First-principles data

PBEsol run on TaVN2 (P31m) finished: elastic stiffness c44 = 176.0 GPa, Poisson's ratio (Voigt–Reuss–Hill average) = 0.258, longitudinal sound velocity v_l (polycrystalline) = 7.182 km s⁻¹, transverse wave speed c_T in a polycrystalline solid = 4.102 km s⁻¹, elastic Debye temperature θ_D = 626.1 K
PBEsol run on In4GaNAs4 (I-4) finished: elastic stiffness c44 = 42.82 GPa, Poisson's ratio (Voigt–Reuss–Hill average) = 0.299, Vickers hardness predicted by an empirical model = 4.809 GPa, longitudinal sound velocity v_l (polycrystalline) = 4.359 km s⁻¹, transverse wave speed c_T in a polycrystalline solid = 2.335 km s⁻¹, elastic Debye temperature θ_D = 269.3 K
GFN1-xTB (tight binding) run on Ga4BP5 (I-4m2) finished: elastic stiffness c44 = 50.40 GPa, Poisson's ratio (Voigt–Reuss–Hill average) = 0.277, Vickers hardness predicted by an empirical model = 6.403 GPa, longitudinal sound velocity v_l (polycrystalline) = 6.152 km s⁻¹, transverse wave speed c_T in a polycrystalline solid = 3.416 km s⁻¹, elastic Debye temperature θ_D = 415.1 K
MACE-MPA-0 (machine-learned potential) run on SrGdAu2Ga2 (P-3m1) finished: elastic stiffness c44 = 24.63 GPa, Poisson's ratio (Voigt–Reuss–Hill average) = 0.274, longitudinal sound velocity v_l (polycrystalline) = 3.170 km s⁻¹, transverse wave speed c_T in a polycrystalline solid = 1.768 km s⁻¹, elastic Debye temperature θ_D = 203.8 K
PBEsol run on half-Heusler ZrRhBi finished: elastic stiffness c44 = 55.60 GPa, Poisson's ratio (Voigt–Reuss–Hill average) = 0.318, longitudinal sound velocity v_l (polycrystalline) = 4.523 km s⁻¹, transverse wave speed c_T in a polycrystalline solid = 2.339 km s⁻¹, elastic Debye temperature θ_D = 280.6 K
MACE-MPA-0 (machine-learned potential) run on K3MoO3F3 (R3) finished: elastic stiffness c44 = 14.59 GPa, Poisson's ratio (Voigt–Reuss–Hill average) = 0.262, longitudinal sound velocity v_l (polycrystalline) = 3.871 km s⁻¹, transverse wave speed c_T in a polycrystalline solid = 2.197 km s⁻¹, elastic Debye temperature θ_D = 274.8 K
MACE-MPA-0 (machine-learned potential) run on NaCdPS4 (I-4) finished: elastic stiffness c44 = 6.39 GPa, Poisson's ratio (Voigt–Reuss–Hill average) = 0.393, longitudinal sound velocity v_l (polycrystalline) = 3.472 km s⁻¹, transverse wave speed c_T in a polycrystalline solid = 1.458 km s⁻¹, elastic Debye temperature θ_D = 163.8 K
rVV10 run on ZrNb2WS8 (P3m1) finished: elastic stiffness c44 = 5.34 GPa, Poisson's ratio (Voigt–Reuss–Hill average) = 0.314